DFT results

Crystal  Symmetry  Functional  Formation energy [eV per atom]
Sr5Ca3Si4  Pm  DFT (r2SCAN)  -0.52